{"formula": "InGaAl2O6", "sg": "Cm", "case": "+1.5% uniaxial strain along [001], other dimensions held", "xc": "DFT-LDA", "energy relative to the unstrained cell [meV/atom]": 2.064, "uniaxial stress, positive in tension [GPa]": 4.821}
{"formula": "ordered Ge0.25Si0.75", "sg": "P-4m2", "case": "+3.6% biaxial strain in the (100) plane", "xc": "GFN1-xTB (tight binding)", "energy relative to the unstrained cell [meV/atom]": 27.29, "mean in-plane stress, positive in tension [GPa]": 5.016}
{"formula": "SiGe7", "sg": "Pmm2", "case": "+1% biaxial strain in the (100) plane", "xc": "Tersoff (force field)", "energy relative to the unstrained cell [meV/atom]": 2.440, "mean in-plane stress, positive in tension [GPa]": 1.727}
{"formula": "B3 zinc monoxide", "case": "-1% biaxial strain in the (111) plane", "xc": "DFT (PBE)", "energy relative to the unstrained cell [meV/atom]": 1.803, "mean in-plane stress, positive in tension [GPa]": -2.361}
{"formula": "ThSbTe", "sg": "P4/nmm", "case": "-2% biaxial strain in the (100) plane", "xc": "SevenNet-0 (machine-learned potential)", "energy relative to the unstrained cell [meV/atom]": 4.805, "mean in-plane stress, positive in tension [GPa]": -1.324}
{"formula": "Ti5C2N3", "sg": "I4/mmm", "case": "+1% biaxial strain in the (110) plane", "xc": "PET-MAD-S 1.6 (machine-learned potential)", "energy relative to the unstrained cell [meV/atom]": 3.572, "mean in-plane stress, positive in tension [GPa]": 5.725}
{"formula": "MnBi2Te4", "sg": "R-3m", "case": "+4.5% uniaxial strain along [11-20], other dimensions held", "xc": "PET-OMat-S+D3(BJ) (machine-learned potential)", "remark": "not the ground state", "energy relative to the unstrained cell [meV/atom]": 12.00, "uniaxial stress, positive in tension [GPa]": 2.643}
{"formula": "SnGe5Se2Te4", "sg": "Cm", "case": "-1% uniaxial strain along [001]", "xc": "PET-OMat-S (machine-learned potential)", "energy relative to the unstrained cell [meV/atom]": 0.586, "uniaxial stress, positive in tension [GPa]": -0.711}
{"formula": "Hf3ZrN2", "sg": "Amm2", "case": "+1.5% biaxial strain in the (100) plane, other dimensions held", "xc": "SevenNet-l3i5 (machine-learned potential)", "energy relative to the unstrained cell [meV/atom]": 8.494, "mean in-plane stress, positive in tension [GPa]": 5.590}
{"formula": "NaI", "sg": "Fm-3m", "case": "+2.4% biaxial strain in the (001) plane, other dimensions held", "xc": "MACE-MPA-0 (machine-learned potential)", "energy relative to the unstrained cell [meV/atom]": 4.173, "mean in-plane stress, positive in tension [GPa]": 0.743}
{"formula": "BST 50/50", "sg": "P4mm", "case": "+2% biaxial strain in the (110) plane, other dimensions held", "xc": "DFT (PBEsol)", "energy relative to the unstrained cell [meV/atom]": 9.484, "mean in-plane stress, positive in tension [GPa]": 6.028}
{"formula": "wurtzite ZnTe", "sg": "P63mc", "case": "+2.4% biaxial strain in the (0001) plane, other dimensions held", "xc": "bond-order (force field)", "energy relative to the unstrained cell [meV/atom]": 11.69, "mean in-plane stress, positive in tension [GPa]": 2.615}